## In$_2$AlSb$_2$As (Imm2)
MACE-MPA-0 (machine-learned potential) results
formation enthalpy: -0.17 eV per atom

## Ti$_3$V$_3$Al$_2$C$_4$ (P-3m1)
r²SCAN results
formation enthalpy: -0.79 eV per atom